First-principles data

[r2SCAN meta-GGA] Zn4S2SeTe (P3m1): heat of formation = -0.79 eV per atom
[r2SCAN meta-GGA] Cu5SnGe (P4/mmm, #123): heat of formation = 0.07 eV per atom
[MACE-MPA-0 (machine-learned potential)] Fe3Co4Ga (P4/mmm, #123): heat of formation = -0.14 eV per atom
[r²SCAN+rVV10] RaSrCaFeSe6 (F-43m): heat of formation = -1.21 eV per atom
[OFR2] TiMoCo4Ag2 (P-4m2, #115) (remark: doubtful: it includes the strain energy of another functional's geometry): heat of formation = 0.25 eV per atom
[DFT-LDA] Ag3NbS3Se (R3m, #160) (remark: doubtful: it includes the strain energy of another functional's geometry): heat of formation = -0.43 eV per atom
[r2SCAN meta-GGA] La4PdO8 (Cmmm, #65): heat of formation = -2.91 eV per atom
[r2SCAN meta-GGA] GaAlBSb3 (Cc, #9), P1 ordered phase, 71% dissimilar pairs: heat of formation = 0.02 eV per atom
[DFT-LDA] MoNbS4 (Pmmn, #59): heat of formation = -1.27 eV per atom
[MACE-MPA-0 (machine-learned potential)] Ni8Ag (I4/mmm, #139): heat of formation = 0.11 eV per atom
[MS-B86bl] Ti2CrCN2 (Fmm2, #42) (remark: doubtful: it includes the strain energy of another functional's geometry): heat of formation = -1.04 eV per atom
[r2SCAN meta-GGA] Ni3Si (Fm-3m): heat of formation = -0.35 eV per atom; vs measured: Ni3Si (Pm-3m): formation enthalpy -35.5 kcal/mol (298 K)
[DFT (PBEsol)] CoPb2 (C2/m, #12): heat of formation = 0.29 eV per atom
[rev-vdW-DF2] ordered TiS0.8Se1.2 (C2/m, #12): heat of formation = -1.28 eV per atom
[DFT-LDA] Na2BaNb2O7 (I4/mmm, #139): heat of formation = -3.01 eV per atom
[DFT (PBEsol)] WSi3C4 (R3m): heat of formation = 0.03 eV per atom